Calculated properties

Rh_Si defect in the first atomic layer of Si-terminated t-MoSi$_{2}$(112), Rh shifts off the site during geometry optimization / rev-vdW-DF2 (remark: this method missed its lab check on pure metals) / substitution energy E$_{sub}$ (Rh on the Si site, elemental solid reference states): 0.75 eV / E$_{segr}$ from a like site at 4.4 Å depth to this site (negative if exothermic): -1.59 eV
Hf at an Ta site in a-TaN, sample mean, one value per site / PBEsol on r²SCAN geometries (remark: not checked against measurements; a learned potential made the glass) / formation energy of the substitutional atom, bulk Hf and Ta references: -0.88 eV
Sn in place of one Ru atom 4.6 Å below the Ru(10-10) surface / RPBE on rescaled rev-vdW-DF2 geometries (remark: the same calculation in rev-vdW-DF2 missed its lab check on pure metals) / substitution energy referenced to solid α-Sn and solid Ru: 0.85 eV
one W atom filling a single Mo vacancy 2.4 Å beneath the Si-terminated (110) facet of Mo$_{3}$Si / RPBE on rescaled rev-vdW-DF2 geometries (remark: the same calculation in rev-vdW-DF2 missed its lab check on pure metals) / substitution energy E$_{sub}$ (W on the Mo site, elemental solid reference states): 0.30 eV / E$_{segr}$ from a like site at 4.1 Å depth to this site (negative if exothermic): -0.05 eV
Ru substituting for one Si atom at a depth of 1.4 Å in Si-terminated NiSi$_{2}$(111) / rev-vdW-DF2 (remark: this method missed its lab check on pure metals) / substitution energy E$_{sub}$ (Ru on the Si site, elemental solid reference states): 0.65 eV / E$_{segr}$ from a like site at 4.6 Å depth to this site (negative if exothermic): 0.43 eV
Ag_Al defect 2.1 Å beneath the Al/Ni-terminated (110) surface of NiAl / RPBE on rescaled rev-vdW-DF2 geometries (remark: the same calculation in rev-vdW-DF2 missed its lab check on pure metals) / substitution energy E$_{sub}$ (Ag on the Al site, elemental solid reference states): 1.91 eV / E$_{segr}$ from a like site at 4.2 Å depth to this site (negative if exothermic): 0.22 eV
substitutional Ge at a site 4.5 Å below the Pd(111) surface / RPBE on rescaled rev-vdW-DF2 geometries (remark: the same calculation in rev-vdW-DF2 missed its lab check on pure metals) / substitution energy E$_{sub}$ (Ge on the Pd site, elemental solid reference states): -1.63 eV
C substituting for one Al atom at a depth of 4.0 Å in Al-terminated Al$_{3}$Ta(110), C shifts off the site during geometry optimization / BEEF-vdW on rescaled rev-vdW-DF2 geometries (remark: the same calculation in rev-vdW-DF2 missed its lab check on pure metals) / substitution energy E$_{subst}$ with CH$_{4}$ gas minus 2 H$_{2}$ as the C source and solid Al as the Al sink: 3.37 eV
C in place of one Si atom in the top plane of the Si-terminated C54-TiSi2(111) surface, axes a < b < c, C relaxes off the site / RPBE on rescaled rev-vdW-DF2 geometries (remark: the same calculation in rev-vdW-DF2 missed its lab check on pure metals; the clean surface is partly reconstructed) / substitution energy E$_{subst}$ with CH$_{4}$ gas minus 2 H$_{2}$ as the C source and solid Si as the Si sink: 2.55 eV / E$_{segr}$ from a like site at 4.4 Å depth to this site (negative if exothermic): -1.65 eV
one Zn atom filling a single Ru vacancy 4.3 Å beneath the Al-terminated (100) facet of RuAl / BEEF-vdW on rescaled rev-vdW-DF2 geometries (remark: the same calculation in rev-vdW-DF2 missed its lab check on pure metals) / substitution energy E$_{sub}$ (Zn on the Ru site, elemental solid reference states): 0.46 eV
one hafnium atom incorporated on the scandium sublattice of Al$_{3}$Sc at 2.6 Å below the Al/Sc-terminated (111) face / r²SCAN+rVV10 on rescaled rev-vdW-DF2 geometries (remark: the same calculation in rev-vdW-DF2 missed its lab check on pure metals) / substitution energy E$_{sub}$ (Hf on the Sc site, elemental solid reference states): 0.09 eV / E$_{segr}$ from a like site at 4.9 Å depth to this site (negative if exothermic): -0.01 eV
substitutional Sn at a site 2.2 Å below the Ir(111) surface / RPBE on rescaled rev-vdW-DF2 geometries (remark: the same calculation in rev-vdW-DF2 missed its lab check on pure metals) / substitution energy referenced to solid α-Sn and solid Ir: 0.54 eV / E$_{segr}$ from a like site at 4.4 Å depth to this site (negative if exothermic): -0.30 eV
O in place of one Ni atom in the top plane of the Ni-terminated δ-Ni2Si(100) surface, axes b < a < c, O relaxes off the site / r²SCAN+rVV10 on rescaled rev-vdW-DF2 geometries (remark: the same calculation in rev-vdW-DF2 missed its lab check on pure metals; the clean slab may be magnetic) / substitution energy E$_{sub}$ with μ_O = E(H$_{2}$O) − E(H$_{2}$) in the gas phase and μ_Ni from FM bulk Ni: 0.36 eV
Sb in place of one Rh atom 0.2 Å below the Al/Rh-terminated RhAl(110) surface, Sb relaxes off the site / r²SCAN+rVV10 on rescaled rev-vdW-DF2 geometries (remark: the same calculation in rev-vdW-DF2 missed its lab check on pure metals) / substitutional impurity formation energy (μ_Sb set by gaseous SbH$_{3}$ minus 3/2 H$_{2}$, μ_Rh by bulk solid Rh): -0.20 eV / E$_{segr}$ from a like site at 4.3 Å depth to this site (negative if exothermic): -4.24 eV
substitutional Mn atom in the top layer of Cu(111) / rev-vdW-DF2 (remark: this method missed its lab check on pure metals) / substitution energy E$_{sub}$ (references: gas-phase Mn atom, bulk solid Cu): -3.39 eV / E$_{segr}$ from a like site at 4.1 Å depth to this site (negative if exothermic): 0.04 eV
C in place of one Mo atom 4.4 Å below the Mo(110) surface, C relaxes off the site / rev-vdW-DF2 (remark: this method missed its lab check on pure metals) / substitution energy E$_{subst}$ with CH$_{4}$ gas minus 2 H$_{2}$ as the C source and solid Mo as the Mo sink: 3.62 eV